PBEsol run on NaCl-type CaS finished: lattice parameter a = 5.632 Å [measured: a = 5.69 Å (cubic)]